Simulation summary

Crystal & Case & Theory & Calculated gap between the highest occupied and lowest unoccupied levels [eV] & net spin magnetic moment per cell [μ_B] & Largest atomic spin magnetic moment [μ_B] \\
\hline
hexagonal BaTiO3 & Na_Ba (site 1 of 2), 1 in 6 & HISS & 2.814 & 1 & 0.845 \\